{"formula": "gallium nitride", "case": "S-on-N substitution (S_N), q = +1, C3v", "xc": "HSE06 at r2SCAN's lattice", "mean separation of the defect's sulfur atom from 4 neighbouring gallium atoms [Å]": 2.253}